[the Bethe-Salpeter equation (on r²SCAN's bands)] triclinic Ca3CoHf6O28Ti5Y (P1, #1): lowest singlet exciton binding energy from the Bethe–Salpeter equation = 1.825 eV, splitting between the lowest singlet and the first non-dark singlet = 1825 meV, exciton singlet–triplet splitting = 672.5 meV